Simulation summary

Te2O2SeS (space group Pm)
functional: HSE06+D3(BJ)
maximum zone-centre phonon frequency ω_max of the modelled cell: 648.2 cm^-1

SnO2 (space group P6322)
functional: DFT (r2SCAN)
maximum zone-centre phonon frequency ω_max of the modelled cell: 958.1 cm^-1

TaNb5As2P4 (space group P1)
functional: DFT (r2SCAN)
maximum zone-centre phonon frequency ω_max of the modelled cell: 390.7 cm^-1
Nb3AsP2–Ta3AsP2 mixing energy (Fdd2 endmembers as reference): -0.852 meV per atom

Sr2CaIn2As4 (space group C2/m)
functional: hybrid DFT (HSE06)
maximum zone-centre phonon frequency ω_max of the modelled cell: 228.6 cm^-1

BaInZnGa2 (space group F222)
functional: MACE-MPA-0 (machine-learned potential)
maximum zone-centre phonon frequency ω_max of the modelled cell: 194.0 cm^-1

AlGa3GeSb2Te (space group Cm)
functional: hybrid DFT (HSE06)
maximum zone-centre phonon frequency ω_max of the modelled cell: 352.3 cm^-1
Ga4GeSb2Te–Al4GeSb2Te mixing energy (I-42m endmembers as reference): 1.098 meV per atom

HgZnCd2Te4 (space group Pmm2)
functional: hybrid DFT (HSE06)
maximum zone-centre phonon frequency ω_max of the modelled cell: 169.3 cm^-1
HgZn3Te4–HgCd3Te4 mixing energy (Pmm2 endmembers as reference): 4.804 meV per atom

Ca2SnS3 (space group Immm)
functional: DFT (r2SCAN)
maximum zone-centre phonon frequency ω_max of the modelled cell: 250.1 cm^-1

Si2STe3 (space group Cm)
functional: HSE06+D3
maximum zone-centre phonon frequency ω_max of the modelled cell: 538.2 cm^-1

Mg6Ga2N (space group Fm-3m)
functional: PET-OMat-S (machine-learned potential)
maximum zone-centre phonon frequency ω_max of the modelled cell: 464.2 cm^-1

Na2GeCl4 (space group Cmmm)
functional: hybrid DFT (HSE06)
maximum zone-centre phonon frequency ω_max of the modelled cell: 220.1 cm^-1

ZnCd3Al4As4O4 (space group P1)
functional: hybrid DFT (HSE06)
maximum zone-centre phonon frequency ω_max of the modelled cell: 684.1 cm^-1
ZnAlAsO–CdAlAsO mixing energy (Pca21 endmembers as reference): -0.844 meV per atom

SrCa3Au4As4 (space group C2/m)
functional: DFT (r2SCAN)
maximum zone-centre phonon frequency ω_max of the modelled cell: 209.8 cm^-1

CsAgZnSe2 (space group I-4m2)
functional: HSE03+SOC
maximum zone-centre phonon frequency ω_max of the modelled cell: 174.7 cm^-1

YGaO2S (space group P4mm)
functional: BEEF-vdW
maximum zone-centre phonon frequency ω_max of the modelled cell: 609.4 cm^-1

Bi3SbTe6 (space group Cm)
functional: r2SCAN+D3(BJ)
maximum zone-centre phonon frequency ω_max of the modelled cell: 158.3 cm^-1
Sb2Te3–Bi2Te3 mixing energy (P-3m1 endmembers as reference): 1.564 meV per atom

Cu2ZnGeSeS2Te (space group Cm)
functional: DFT (r2SCAN)
maximum zone-centre phonon frequency ω_max of the modelled cell: 319.0 cm^-1
Cu2ZnGeS3Te–Cu2ZnGeSe3Te mixing energy (Cm endmembers as reference): 9.008 meV per atom

MgInIBrCl (space group Pmmm)
functional: BEEF-vdW
maximum zone-centre phonon frequency ω_max of the modelled cell: 295.1 cm^-1

RbLi2Bi (space group Pmmn), in the CsLi2Bi lattice
functional: hybrid DFT (HSE06)
maximum zone-centre phonon frequency ω_max of the modelled cell: 363.8 cm^-1

LaPb3 (space group R-3m)
functional: DFT (PBEsol)
maximum zone-centre phonon frequency ω_max of the modelled cell: 119.8 cm^-1

RbTlCuAuI4 (space group C2)
functional: SevenNet-0 (machine-learned potential)
maximum zone-centre phonon frequency ω_max of the modelled cell: 227.7 cm^-1

MnGa4 (space group Im-3m), +2% (001) biaxial strain
functional: PET-OMat-S (machine-learned potential)
maximum zone-centre phonon frequency ω_max of the modelled cell: 299.2 cm^-1
E_strain: 6.694 meV per atom
average in-plane stress (tensile positive): 2.951 GPa

LaCuAl3 (space group Fmm2)
functional: PET-OMat-S (machine-learned potential)
maximum zone-centre phonon frequency ω_max of the modelled cell: 325.5 cm^-1

Pb2Br2ICl (space group Pm)
functional: r2SCAN+rVV10
maximum zone-centre phonon frequency ω_max of the modelled cell: 158.7 cm^-1